Computed values

With SCAN+rVV10, we obtain for monoclinic Ga1 In1 Te3 (0 1 0) (Cc, no. 9) (19.2 Å thin film) (remark: doubtful: it includes the strain energy of another functional's geometry) a surface energy of 0.37 J/m².
Calculations on hexagonal Hg1 La1 Pd1 (10-10) (P-62m, no. 189) (20.0 Å thin film) with rev-vdW-DF2 yield a density of states within about 0.2 eV of the Fermi level of 0.738 states/eV per atom.
With vdW-DF-C09, we obtain for tetragonal Mo1 Si4 Ti5 (P4/m, no. 83) (remark: doubtful: it includes the strain energy of another functional's geometry) a formation energy of -0.80 eV per atom.
With GAM, we obtain for the (10-10) surface of FeCo3Ni8 (P-31m) (7.4 Å film) (remark: doubtful: it includes the strain energy of another functional's geometry) a surface energy of 2.53 J/m².
With r2SCAN+rVV10, we obtain for trigonal Ge4 Ir1 (P3_121, no. 152) a density of states within about 0.4 eV of the Fermi level of 0.214 states/eV per atom.
Calculations on monoclinic Se4 Sn3 (1 1 0) (C2/m, no. 12) (3.8 Å thin film) with MS-B86bl (remark: doubtful: it includes the strain energy of another functional's geometry) yield a surface energy of 0.23 J/m².
With HISS, we obtain for Cd-site Gd (GdCd) in NaCl-type CdS (substituted fraction x = 1/16) (remark: doubtful) a net spin moment of the cell of 7 μB and a largest spin moment on one atom of 7.008 μB.
Calculations on a two-dimensional (2D) nanosheet of rhombohedral S4 Se2 Sn3 (R3, no. 146) (number of layers: 1) with rVV10 yield a cleavage energy of 0.36 J/m².
With MS-B86bl, we obtain for monoclinic In1 Pt2 Y1 (P2_1/m, no. 11) (remark: doubtful: it includes the strain energy of another functional's geometry) a formation energy of -0.94 eV per atom.
Calculations on tetragonal K2 Ni1 O2 (1 1 0) (I4/mmm, no. 139) (5.5 Å thin film) with LDA+U yield a theoretical band gap of 1.91 eV.
With PBEsol+D3(BJ), we obtain for tetragonal Ag1 Ba5 (1 0 1) (P4/mmm, no. 123) (8.1 Å thin film) a density of states within about 0.2 eV of the Fermi level of 2.030 states/eV per atom.
With GGA-PBEsol, we obtain for triclinic Cu4 Ge1 S6 Si1 (P1, no. 1) a theoretical band gap of 0.49 eV.
With HSE, we obtain for a neutral As vacancy (site 2 of 2) in TaNbAsP (Pc) (32-atom cell, from the pure elements) (remark: doubtful: it includes the strain energy of another functional's geometry) a formation energy of 4.35 eV.
With HSE06+D3(BJ), we obtain for monoclinic O1 Sb1 Se1 (C2, no. 5) a theoretical band gap of 1.31 eV.
Calculations on the (11-20) surface of ScZr2Rh4Zn (R-3m) (11.2 Å film) with r2SCAN+SOC yield a density of states within about 0.2 eV of the Fermi level of 0.569 states/eV per atom.
With r²SCAN, we obtain for SrMo3W3S8 (P1) a formation energy of -0.96 eV per atom.
Calculations on Cu-site Co (CoCu) in tetragonal Ag2 Cu1 S4 Si1 (I-4, no. 82) (substituted fraction x = 1/4) with r²SCAN (remark: doubtful: it includes the strain energy of another functional's geometry) yield a substitution energy of -0.54 eV.
With r2SCAN+D3(BJ)-ATM+SOC, we obtain for a neutral H interstitial (H_i) in tetragonal Sc2 Te1 (I4/mmm, no. 139) (supercell of 30 atoms) a density of states within about 0.4 eV of the Fermi level of 0.807 states/eV per atom.
Calculations on tetragonal Al5 Pt1 Ti1 (P4/mmm, no. 123) with TM yield a density of states within about 0.4 eV of the Fermi level of 0.478 states/eV per atom.
With HSE, we obtain for orthorhombic Mg5 Sb1 (Cmmm, no. 65) a density of states within about 0.2 eV of the Fermi level of 0.352 states/eV per atom.
With HSE, we obtain for monoclinic Ni5 O8 (1 0 0) (C2/m, no. 12) (13.5 Å thin film) (remark: not the ground state) a net magnetic moment of 0.31 μB per atom.
Calculations on a neutral Se vacancy (VSe) (site 5 of 5) in trigonal Ga8 S2 Se5 Te1 (P3m1, no. 156) (supercell of 48 atoms) with DFT-LDA yield a theoretical gap between filled and empty levels of 0.049 eV.
Calculations on a neutral Pd vacancy (VPd) (11-fold site) in hexagonal Ca1 In2 Pd4 Sr1 (P-6m2, no. 187) (supercell of 32 atoms) with r²SCAN yield a density of states within about 0.4 eV of the Fermi level of 0.448 states/eV per atom.
Calculations on CaFe2Si2 (Fmmm) with r²SCAN yield a density of states within about 0.4 eV of the Fermi level of 0.512 states/eV per atom, a spin polarisation near the Fermi level of 11.74 % and a largest spin moment on one atom of 2.282 μB.